Within DFT-r2SCAN, RuSn in P213 is found to have a cell volume per atom of 17.1 Å³ per atom.

Within r²SCAN+rVV10, La2Pt2In in P4/mbm is found to have a cell volume per atom of 24.4 Å³ per atom.

Fe2Co3Al in P4/nmm was studied in DFT-r2SCAN, where its cell volume per atom equals 11.4 Å³ per atom.

Within r²SCAN+U+rVV10, Cu14MgO16 in P1 is found to have a cell volume per atom of 10.1 Å³ per atom.

Within DFT-r2SCAN, Y2AlIrMo2O12 in P21 is found to have a cell volume per atom of 11.4 Å³ per atom.

LiFeIr2 in I4/mmm (no spin) was studied in DFT-r2SCAN, where its cell volume per atom equals 12.3 Å³ per atom.

Mo2P3 in P-6m2 was studied in DFT-r2SCAN, where its cell volume per atom equals 15.6 Å³ per atom.

Within DFT-r2SCAN, BaLaMgAsO6 in P4_2/mmc is found to have a cell volume per atom of 12.0 Å³ per atom.

LiCu2P in P6_3/mmc was studied in rev-vdW-DF2, where its cell volume per atom equals 12.9 Å³ per atom.

Nb12N13 in P6_3/m was studied in DFT-r2SCAN, where its cell volume per atom equals 10.9 Å³ per atom.

B3 beryllium telluride was studied in DFT-r2SCAN, where its cell volume per atom equals 22.8 Å³ per atom.

Within DFT-r2SCAN, MgHfZr2N4 in P4/mmm is found to have a cell volume per atom of 11.6 Å³ per atom.